Computed values

Q: What does HSE06 give for Ba₂CaO₃ (barium calcium oxide) (Immm, orthorhombic) (using the Ba₂SrO₃ cell parameters)?
A: The calculated band gap is 3.60 eV.

Q: What does HSE06 give for InAl₃N₄ (indium aluminum nitride) (P3m1, trigonal) (at p = 16 GPa)?
A: The calculated minimum vertical band gap is 2.770 eV.

Task: estimate the mBEEF result for intermetallic ZrPd₈ (I4/mmm, tetragonal).
Answer: electronic density of states near the Fermi level (within about 0.4 eV) 0.861 states/eV per atom

Q: What does PET-MAD-S 1.6 (machine-learned potential) give for HgIn₄SeTe₂ (P2/m, monoclinic) (at p = 4 GPa) (remark: without LO-TO splitting)?
A: The ω_max(Γ) is 149 cm-1.

Q: What does r²SCAN give for ClHK₂O (P2₁/m, monoclinic) (-1% strain applied along the [001] axis)?
A: The largest Cl–ligand distance in the first coordination shell is 3.651 Å and the average transverse strain is 0.272 %.

Q: What does PET-OMat-S (machine-learned potential) give for intermetallic Ti₄Pt₃Cu (Pmmm, orthorhombic)?
A: The bulk modulus K is 170 GPa.

Task: estimate the HISS result for Cd₄HgSe₂Te₃ (R3m, rhombohedral).
Answer: calculated minimum vertical band gap 1.067 eV and hole conductivity effective mass (directional harmonic mean) 0.231 m₀

Task: estimate the PBEsol result for BiO₂S₄Y₃ (Cm, monoclinic).
Answer: hole conductivity effective mass (directional harmonic mean) 1.237 m₀, modulus of rigidity (Hill average) 39.22 GPa, E_Hill 103.2 GPa, highest Gamma-point phonon wavenumber of the calculated cell 533.1 cm-1, Poisson's ratio (Hill) 0.315 and longitudinal acoustic velocity (polycrystalline average) 5.166 km/s

Q: What does HSE06 give for AgAs₂In₃S₂ (P4̄m2, tetragonal)?
A: The volume per atom is 26.6 A^3/atom.

Task: estimate the PBEsol+DMFT result for Pd₈SnGe (palladium tin germanide) (C2/m, monoclinic).
Answer: largest paramagnetic-state d-shell local moment at long times 0.021 μB, max. instantaneous d moment 0.684 μB and quasiparticle mass enhancement 1.040

Task: estimate the rVV10 result for Hf₂S₃Se (Pm, monoclinic).
Answer: volume per atom 23.5 A^3/atom

Q: What does LDA give for Nb2GeC MAX phase (P63/mmc)?
A: The volume per atom is 13.7 A^3/atom.